CaLa2Cu2Zn4 intermetallic [No. 65] by PBEsol -> density ρ 6.24 g/cm^3, energy above the lowest-energy combination of other phases 34 meV atom⁻¹, DOS at E_F 0.70 per eV per atom
LiNbCu2 intermetallic [No. 82] by r2SCAN -> density ρ 6.51 g/cm^3, energy above the lowest-energy combination of other phases 156 meV atom⁻¹, cohesive energy 3.82 eV/atom, DOS at E_F 0.52 per eV per atom
lutetium indium zirconium nitride LuInZr2N2 [No. 194] by r2SCAN -> density ρ 8.63 g/cm^3, energy above the lowest-energy combination of other phases 40 meV atom⁻¹, cohesive energy 6.08 eV/atom, DOS at E_F 0.51 per eV per atom
NaGaGeSe4 [No. 82] by r2SCAN+rVV10 -> density ρ 4.31 g/cm^3, energy above the lowest-energy combination of other phases 15 meV atom⁻¹, cohesive energy 3.42 eV/atom
lanthanum aluminum silicide LaAlSi [No. 109] by r2SCAN+rVV10 -> density ρ 4.71 g/cm^3, energy above the lowest-energy combination of other phases -57 meV atom⁻¹, cohesive energy 5.02 eV/atom, DOS at E_F 0.10 per eV per atom
cobalt nickel aluminum silicide Co3NiAl2Si4 [No. 156] by r2SCAN -> density ρ 5.51 g/cm^3, energy above the lowest-energy combination of other phases 31 meV atom⁻¹, cohesive energy 4.93 eV/atom, DOS at E_F 0.18 per eV per atom
Zn15Al intermetallic [No. 187] by r2SCAN+rVV10 -> density ρ 7.28 g/cm^3, energy above the lowest-energy combination of other phases 15 meV atom⁻¹, cohesive energy 1.80 eV/atom, DOS at E_F 0.16 per eV per atom
Y2Mg2Si2Te [No. 194] by r2SCAN+rVV10 -> density ρ 3.93 g/cm^3, energy above the lowest-energy combination of other phases 20 meV atom⁻¹, cohesive energy 4.34 eV/atom